DFT results

We ran r2SCAN + defect scattering theory on a S(Ag) center in Ag in Fm-3m and found that its Δρ_0/c in the dilute limit is 9.22 μΩ cm per at.%.

We ran ωB97M-V/SMD//B3LYP-D4 on the splitting of the silicon model compound SiH2F-SiH3 at the Si-Si bond by the OH⁻ anion in water (associative attack at 1 molar etchant, with 3 more water molecules included explicitly) (remark: this method missed its lab check; rough, as its top isn't a saddle) and found that its gas-phase electronic energy component of the Gibbs free energy of activation at 25 °C is -42.4 kJ/mol, its continuum solvation contribution to the Gibbs energy of activation at 25 °C is 20.6 kJ/mol, its zero-point component ΔE_ZPE of the Gibbs activation energy at 25 °C is 9.0 kJ/mol, its thermal enthalpy part of the Gibbs energy barrier at 25 °C is 1.1 kJ/mol and its contribution of the entropy of activation to ΔG‡ at 25 °C (−TΔS‡) is 47.8 kJ/mol.